Task: estimate the PET-OMat-S (machine-learned potential) result for Au4PbSnP4 (Amm2).
Answer: bulk elastic modulus 79 GPa

Task: estimate the DFT (PBEsol) result for ordered In0.5Al1.5O3 (R-3) (on the lattice of GaAl3O6).
Answer: bulk elastic modulus 252 GPa